First-principles data

monoclinic AlAu [P2₁/m] by GGA-PBEsol (remark: not checked against measurements) → squared Drude plasma energy (xx, along a) 26.7 eV², squared Drude plasma energy (yy, along b) 36.3 eV², squared Drude plasma energy (zz) 58.3 eV²
D022 Ga₃Hf [I4/mmm] by r²SCAN (remark: not checked against measurements) → squared Drude plasma energy (along a) 32.8 eV², squared Drude plasma energy (along c) 26.8 eV²
Li2PtGa [F-43m] by RPBE (remark: not checked against measurements) → squared Drude plasma energy 50.2 eV²
L12 Rh₃Sc by r2SCAN+SOC (remark: not checked against measurements) → squared Drude plasma energy 32.9 eV²
NiAs-type BiPt by GGA-PBEsol (remark: not checked against measurements) → squared Drude plasma energy (along a) 55.8 eV², squared Drude plasma energy (along c) 41.1 eV²
orthorhombic ScGe [Cmcm] by GGA-PBEsol (remark: not checked against measurements) → squared Drude plasma energy (along a) 5.04 eV², squared Drude plasma energy (along b) 9.13 eV², squared Drude plasma energy (along c) 31.6 eV²
cubic In₃Mg [Pm3̄m] by r²SCAN (remark: not checked against measurements) → squared Drude plasma energy 76.2 eV²
CsCl-type AlOs by RPBE (remark: not checked against measurements) → squared Drude plasma energy 67.9 eV²
AuCu3-type In₃Y [Pm3̄m] by r2SCAN+SOC (remark: not checked against measurements) → squared Drude plasma energy 41.8 eV²
Ti3SiC2 [P63/mmc] by r²SCAN (remark: not checked against measurements) → squared Drude plasma energy (along a) 19.0 eV², squared Drude plasma energy (along c) 16.8 eV²
C40 VSi₂ [P6₂22] by r²SCAN (remark: not checked against measurements) → squared Drude plasma energy (along a) 5.74 eV², squared Drude plasma energy (along c) 12.4 eV²
cubic Cu₃Pt [Pm3̄m] by GGA-PBEsol (remark: not checked against measurements) → squared Drude plasma energy 43.8 eV²
tetragonal Ni₂LuGe₂ [I4/mmm] by r2SCAN+SOC (remark: not checked against measurements) → squared Drude plasma energy (along a) 19.8 eV², squared Drude plasma energy (along c) 34.2 eV²
hexagonal Ga₂InAu₂ [P6₃/mmc] by r²SCAN (remark: not checked against measurements) → squared Drude plasma energy (along a) 52.7 eV², squared Drude plasma energy (along c) 24.9 eV²
AlB2-type ScB2 [P6/mmm] by RPBE (remark: not checked against measurements) → squared Drude plasma energy (along a) 31.1 eV², squared Drude plasma energy (along c) 27.4 eV²
Cu by GGA-PBEsol (remark: not checked against measurements) → squared Drude plasma energy 82.4 eV²
B20 RhSi by r²SCAN (remark: not checked against measurements) → squared Drude plasma energy 2.04 eV²
Cu3Au-type Ir₃Zr by GGA-PBEsol (remark: not checked against measurements) → squared Drude plasma energy 38.8 eV²
tetragonal Co₂YB₂ [I4/mmm] by RPBE (remark: not checked against measurements) → squared Drude plasma energy (along a) 14.0 eV², squared Drude plasma energy (along c) 25.1 eV²
Al6Re [Cmcm] by RPBE (remark: not checked against measurements) → squared Drude plasma energy (along a) 4.83 eV², squared Drude plasma energy (along b) 11.0 eV², squared Drude plasma energy (along c) 11.7 eV²
tetragonal AlZr₂ [I4/mcm] by r²SCAN (remark: not checked against measurements) → squared Drude plasma energy (along a) 11.5 eV², squared Drude plasma energy (along c) 19.8 eV²
rock-salt NbC [Fm-3m] by r²SCAN (remark: not checked against measurements) → squared Drude plasma energy 58.7 eV²
tetragonal Ru₂MgSc₃ [P4/mmm] by GGA-PBEsol (remark: not checked against measurements) → squared Drude plasma energy (along a) 20.4 eV², squared Drude plasma energy (along c) 24.9 eV²
cubic ZnRh [Pm3̄m] by RPBE (remark: not checked against measurements) → squared Drude plasma energy 45.7 eV²
trigonal In₃Ni₂ [P3̄m1] by r²SCAN (remark: not checked against measurements) → squared Drude plasma energy (along a) 30.7 eV², squared Drude plasma energy (along c) 18.8 eV²
CrB-type ScSi by RPBE (remark: not checked against measurements) → squared Drude plasma energy (along a) 4.99 eV², squared Drude plasma energy (along b) 7.68 eV², squared Drude plasma energy (along c) 30.7 eV²
TiAl3-type Pd₃Ta by r2SCAN+SOC (remark: not checked against measurements) → squared Drude plasma energy (along a) 22.3 eV², squared Drude plasma energy (along c) 15.4 eV²
γ-Ni₃Mo, cell chosen so that a < b by GGA-PBEsol (remark: not checked against measurements) → squared Drude plasma energy (along a) 7.60 eV², squared Drude plasma energy (along b) 30.9 eV², squared Drude plasma energy (along c) 5.54 eV²
L10 AuCu by RPBE (remark: not checked against measurements; the lattice has imaginary phonons at 295 K in one or more functionals) → squared Drude plasma energy (along a) 70.2 eV², squared Drude plasma energy (along c) 64.5 eV²
AlB2-type MgB₂ by RPBE (remark: not checked against measurements) → squared Drude plasma energy (along a) 49.9 eV², squared Drude plasma energy (along c) 43.4 eV²
Heusler Ga₂IrLi by RPBE (remark: not checked against measurements) → squared Drude plasma energy 50.9 eV²
trigonal Ta₂N [P3̄m1] by r²SCAN (remark: not checked against measurements) → squared Drude plasma energy (along a) 32.7 eV², squared Drude plasma energy (along c) 54.6 eV²